- O2 on ruthenium(10-15) with a chd precoverage of 1.2 per nm², 1.69 nm² cell, chd: 1,3-cyclohexadiene: RPBE//rev-vdW-DF2 (remark: the same calculation in rev-vdW-DF2 missed its lab check on clean surfaces; an adsorbed state may be short-lived; it may split as it lands; the clean surface's cell may differ in width) change in adsorption energy from the clean surface (positive if weaker) 0.31 eV
- CH3OH on the methylcyclopentadienyl-modified Ir(211) slab (initial MeCp surface density 1.6 per nm²), lateral cell area: 1.82 nm²: rev-vdW-DF2 (remark: this method missed its lab check on clean surfaces; the clean surface's cell may differ in width) change in adsorption energy from the clean surface (positive if weaker) 0.12 eV
- Mo((CH3)3CN)2(N(CH3)2)2 adsorbed on Mo(110) precovered with 9.1 CO per nm², lateral cell area: 1.75 nm²: r2SCAN+rVV10//rev-vdW-DF2 (remark: the same calculation in rev-vdW-DF2 missed its lab check on clean surfaces; it binds differently on the clean surface) change in adsorption energy from the clean surface (positive if weaker) 3.83 eV